Task: estimate the HSE result for PbAtI [Cm] (remark: doubtful: it includes the strain energy of another functional's geometry).
Answer: mixing enthalpy with respect to P63mc PbAt2 and P63mc PbI2 0.451 meV per atom